Computed values

formula; symmetry; theory; result
AlTaRu2; P4/mmm, #123; r2SCAN; "magnitude of the Ta quadrupole coupling constant 386 MHz; maximum tantalum nuclear quadrupole resonance (NQR) frequency 82.6 MHz; V_zz at the Al nucleus 0.85 ×10²¹ V/m²; η of the EFG at Al 0.00; magnitude of the Al quadrupole coupling constant 3.02 MHz; maximum aluminum nuclear quadrupole resonance (NQR) frequency 0.905 MHz"
CrNi15Sn4; P4/mmm; r2SCAN; "μ_0M 0.076 T; spin polarization at the Fermi level 51 %"
In3CuPd12; P4/mmm, #123; r2SCAN; "Pd–Cu nearest-neighbor distance 2.69 Å; nearest-neighbour spacing d(Pd–Pd) 2.69 Å; Pd–In nearest-neighbor distance 2.81 Å"
Pt2Y6Se3S; C2/m, #12; r2SCAN; "free-carrier plasma energy without interband screening 2.30 eV; minimum unscreened plasma energy over polarizations 2.05 eV; position of the lowest plasmon resonance 1.62 eV; optical transparency window width ΔE above the plasmon 0.00 eV; total solar absorptance of an opaque surface 60 %; T_vis of a 10 nm film 59 %"
NiAs-type CuSn; P63/mmc; r2SCAN; "elastic modulus c11 135 GPa; elastic modulus c12 82.8 GPa; elastic modulus c13 51.3 GPa; elastic modulus c33 166 GPa; elastic modulus c44 57.4 GPa"
Pd4V3; P6/mmm, #191; r2SCAN; ρ × λ (worst axis) 11.5 ×10⁻¹⁶ Ω m²
C7H5ClN4; P-1, #2; r2SCAN+rVV10; energy separation between the two highest valence bands 0.03 eV
RhFeLa2Ge4; Amm2, #38; r2SCAN; "elastic shear modulus 45.2 GPa; Young's modulus 117 GPa; Poisson's coefficient ν 0.29; mass density 7.39 g/cm3; bulk modulus 93.8 GPa; universal anisotropy index A^U 0.21"